DFT results

Ag2 Au2 Cu3 [C2/m, No. 12] / r2SCAN meta-GGA / volume-normalised absorption cross-section of a small spherical particle in water over 400–700 nm 31 μm²/μm³ / volume-normalised absorption cross-section of a small spherical particle in water over 700–1350 nm 1.1 μm²/μm³
Mo1 Nb3 V8 [P3m1, No. 156] / r2SCAN meta-GGA / volume-normalised absorption cross-section of a small spherical particle in water over 400–700 nm 9.5 μm²/μm³ / volume-normalised absorption cross-section of a small spherical particle in water over 700–1350 nm 2.8 μm²/μm³
Ag3 Ba2 Ge1 [Pmm2, No. 25] / r2SCAN meta-GGA / volume-normalised absorption cross-section of a small spherical particle in water over 400–700 nm 29 μm²/μm³ / volume-normalised absorption cross-section of a small spherical particle in water over 700–1350 nm 6.1 μm²/μm³
As1 Rh2 Sn1 [Pmn21, No. 31] / r2SCAN meta-GGA / volume-normalised absorption cross-section of a small spherical particle in water over 400–700 nm 12 μm²/μm³ / volume-normalised absorption cross-section of a small spherical particle in water over 700–1350 nm 3.6 μm²/μm³
Ni2 Rh2 Ti3 [C2/m, No. 12] / r2SCAN meta-GGA / volume-normalised absorption cross-section of a small spherical particle in water over 400–700 nm 9.3 μm²/μm³ / volume-normalised absorption cross-section of a small spherical particle in water over 700–1350 nm 3.6 μm²/μm³
Fe4 Mn1 [I4/m, No. 87] / r2SCAN meta-GGA / volume-normalised absorption cross-section of a small spherical particle in water over 400–700 nm 16 μm²/μm³ / volume-normalised absorption cross-section of a small spherical particle in water over 700–1350 nm 6.6 μm²/μm³
As1 Cu1 Pd6 [I4/mmm, No. 139] / r2SCAN meta-GGA / volume-normalised absorption cross-section of a small spherical particle in water over 400–700 nm 18 μm²/μm³ / volume-normalised absorption cross-section of a small spherical particle in water over 700–1350 nm 4.9 μm²/μm³
Ge1 O1 Pt1 Sc4 [Cmcm, No. 63] / r2SCAN meta-GGA / volume-normalised absorption cross-section of a small spherical particle in water over 400–700 nm 16 μm²/μm³ / volume-normalised absorption cross-section of a small spherical particle in water over 700–1350 nm 6.0 μm²/μm³
Ba3CaY3Te8 [R-3m] / r2SCAN+rVV10 / volume-normalised absorption cross-section of a small spherical particle in water over 400–700 nm 3.1 μm²/μm³ / volume-normalised absorption cross-section of a small spherical particle in water over 700–1350 nm 1.8 μm²/μm³
Pt2ZnGa [P4/mmm] / r2SCAN meta-GGA / volume-normalised absorption cross-section of a small spherical particle in water over 400–700 nm 18 μm²/μm³ / volume-normalised absorption cross-section of a small spherical particle in water over 700–1350 nm 6.6 μm²/μm³
Ba3 In9 Pt2 [Immm, No. 71] / r2SCAN meta-GGA / volume-normalised absorption cross-section of a small spherical particle in water over 400–700 nm 17 μm²/μm³ / volume-normalised absorption cross-section of a small spherical particle in water over 700–1350 nm 5.1 μm²/μm³
Cu2 Pd9 Zr1 [P4/mmm, No. 123] / r2SCAN meta-GGA / volume-normalised absorption cross-section of a small spherical particle in water over 400–700 nm 16 μm²/μm³ / volume-normalised absorption cross-section of a small spherical particle in water over 700–1350 nm 4.3 μm²/μm³